DFT results

TaW2Mo3N6 (space group P3m1), +1.5% biaxial strain in the (11-20) plane | PBEsol | volume 11.9 Å³ per atom
cadmium zinc selenide CdZnSe2 (space group P-4m2) | Stillinger-Weber (force field) | volume 25.1 Å³ per atom
TiSnS3Se (space group P3m1), under biaxial strain of -1.5% in the (0001) plane | PBE+D3(BJ) | volume 20.6 Å³ per atom
Co-Ni-Cu compound CoNiCu (space group P3m1), under biaxial strain of +0.75% in the (10-10) plane | PET-OMat-S (machine-learned potential) | volume 11.2 Å³ per atom